formula  case  theory  remark  core-level C 1s binding energy (from the vacuum level of the adsorbate-free surface, calibrated to one measured line) [eV]
(101) surface of α-cristobalite SiO₂ with a single-silanol density of 4.9 nm⁻²  C atom (in a molecule with no bond to the surface; bonded to 2 H, N and C) of intact adsorbed BuNH2, coverage 0.61 per nm²  PBEsol ΔSCF on r²SCAN+rVV10 geometries  its lab check passed, but had no case like this  291.31